formula; space group; method; computed band gap Eg [eV]
Li4PbSe2I2; P4/mmm; HSE06@PBE; 1.5